Mg3SSe2 (P3m1) by optB88-vdW => directionally averaged hole effective mass (harmonic mean) 0.599 mₑ
S (P3121) by rSCAN => calculated band gap 2.31 eV [lab value: S (Fddd): band gap 2.6 eV (300 K)]
ordered Sn0.125Ge0.625Si0.25 (P3m1), ordering with P3m1 symmetry, 10% of pairs unlike by HSEsol => calculated band gap 0.00 eV
vanadium rhenium sulfide (VReS4), freestanding sheet, uniaxial strain of +1.5% parallel to the shortest primitive vector by DFT (r2SCAN) => VBM depth below vacuum 5.76 eV
strontium hafnium indium carbide (Sr3Hf3In2C2) (P-4m2) by DFT (LDA) => volume per atom 21.8 Å^3/atom
Nb4CoS8 (P63/mmc) by HSEsol => calculated band gap 0.00 eV
titanium niobium chromium nitride (Ti2Nb3CrN6) (P3m1), uniaxial strain ε = +2% along [11-20] by WC => electronic density of states near the Fermi level (within about 0.4 eV) 0.425 states/eV per atom, spin polarization ratio near the Fermi energy -1.80 %, largest on-site spin moment 2.177 Bohr magnetons
NaTaSO2 (P4/mmm), -1% biaxial strain in the (110) plane by DFT (LDA) (remark: doubtful) => directionally averaged hole effective mass (harmonic mean) 0.429 mₑ
gallium aluminum phosphide (GaAl2P3) (P3m1), fixed GaAl2As3 cell by GW (G₀W₀@PBE) => calculated band gap 1.89 eV
Al4PAs3 (Pc) by DFT-PBE (remark: doubtful) => CBM effective mass 0.32 mₑ
bismuth manganese iron oxide (Bi2MnFeO6) (R3), +1.5% (0001) biaxial strain by SevenNet-l3i5 (machine-learned potential) => ΔE vs. the undeformed cell 4.144 meV/atom, mean in-plane stress (negative in compression) 3.425 GPa
yttrium scandium gallium oxide (YScGa2O6) (P21/c), -1% (001) biaxial strain by DFT (LDA) => calculated minimum direct band gap 2.329 eV